{"compound": "chlorine-modified amorphous HfO₂ (bare starting surface, 0.8 substitutions/nm², each replacing one O with 2 Cl)", "system": "reaction O(surface) + Cl2(g) → 2 Cl(surface) + 1/2 O2(g), 1.20 nm² surface cell", "method": "RPBE//r²SCAN+rVV10", "remark": "not checked against measurements; one patch of a glass that a learned potential made", "mean reaction energy between zero coverage and this coverage [eV]": -1.29}